| Crystal | Space group | Theory | Remark | Bulk elastic modulus [GPa] |
|---|---|---|---|---|
| LuRuIn5 | P4/mmm | DFT-HSE06 | - | 81 |
| YScIrNi | F-43m | SevenNet-l3i5 (machine-learned potential) | - | 130 |
| LaRu<sub>2</sub>B<sub>2</sub> | I4/mmm | DFT-HSE06 | doubtful: the cell is unstable against strain in DFT | 131 |
| ordered Cs<sub>0.5</sub>Rb<sub>0.25</sub>K<sub>0.25</sub>F | P2/m | HSE12s | - | 26 |
| BiGaS<sub>3</sub> | P2<sub>1</sub>/m | DFT-PBEsol | - | 23 |
| Sc<sub>2</sub>Au<sub>2</sub>CuAg | I4/mmm | PET-MAD-S 1.6 (machine-learned potential) | - | 106 |
| Pt<sub>2</sub>CuAl<sub>4</sub> | P4/mmm | PET-MAD-S 1.6 (machine-learned potential) | - | 134 |
| LiAl<sub>2</sub>TaO<sub>6</sub> | Pnnm | DFT-PBEsol | - | 184 |
| ordered Rb<sub>0.5</sub>K<sub>0.5</sub>TlBr<sub>2</sub> | P2/m | DFT-PBEsol | - | 18 |
| ordered Ta<sub>0.75</sub>Nb<sub>0.25</sub>As<sub>0.5</sub>P<sub>0.5</sub> | Cm | PET-MAD-S 1.6 (machine-learned potential) | - | 164 |
| ordered CuAl<sub>0.5</sub>In<sub>0.5</sub>W<sub>2</sub>O<sub>8</sub> | C2 | PET-MAD-S 1.6 (machine-learned potential) | - | 130 |
| Ti<sub>2</sub>Zn<sub>2</sub>Sn | Cmmm | DFT-PBEsol | - | 118 |